Crystal  Space group  System  Theory  Remark  Result
O8SiY4  C2/m  P = 1.5 GPa  PBEsol  doubtful  orientationally averaged effective hole mass (harmonic average) 3.584 m_e
GePbSeTe  R3m  -  PBEsol  -  orientationally averaged effective hole mass (harmonic average) 0.113 m_e
ZrGeO4  Cmmm  -  PBE  -  orientationally averaged effective hole mass (harmonic average) 1.779 m_e; polycrystalline shear modulus in the Voigt-Reuss-Hill approximation 102.3 GPa; Hill-averaged Young's modulus 261.8 GPa; ν_H 0.280; polycrystalline longitudinal sound velocity 7.802 km s⁻¹
LaYAl2O6  Imm2  -  PBEsol  doubtful  orientationally averaged effective hole mass (harmonic average) 0.996 m_e